{"formula": "Al₂Co", "sg": "I4/mmm", "xc": "r²SCAN", "bulk modulus B [GPa]": 158}
{"formula": "GaScN₂", "sg": "P4/mmm", "xc": "GGA-PBE", "bulk modulus B [GPa]": 189}
{"formula": "4H-Au", "measured": "Au (fcc, Fm-3m): bulk modulus = 167 GPa (commercial purity)", "xc": "GGA-PBEsol", "bulk modulus B [GPa]": 175}
{"formula": "LiAgCl2", "sg": "I41/amd", "xc": "PET-MAD-S 1.6 (machine-learned potential)", "bulk modulus B [GPa]": 41}
{"formula": "Zn₂CdMgS₄", "sg": "P3m1", "xc": "GGA-PBEsol", "bulk modulus B [GPa]": 67}
{"formula": "In₂ZnGeO₆", "sg": "P6̄m2", "xc": "MACE-MPA-0 (machine-learned potential)", "bulk modulus B [GPa]": 113}
{"formula": "Au₃AgO₂", "sg": "R3̄m", "xc": "PBE+U+D3(BJ)", "bulk modulus B [GPa]": 72}
{"formula": "SnGe₂SiO₈", "sg": "Pm", "xc": "MACE-MPA-0 (machine-learned potential)", "bulk modulus B [GPa]": 212}
{"formula": "CuAu-I ordered GaInAs₂", "xc": "SevenNet-0 (machine-learned potential)", "bulk modulus B [GPa]": 48}
{"formula": "Zn₅Hg₂STe₆", "sg": "R3m", "xc": "SevenNet-0+D3(BJ) (machine-learned potential)", "bulk modulus B [GPa]": 47}
{"formula": "B₂NP", "sg": "P6̄m2", "xc": "DFT-LDA", "bulk modulus B [GPa]": 95}
{"formula": "cubic perovskite SnCsF₃", "xc": "GGA-PBEsol", "bulk modulus B [GPa]": 48}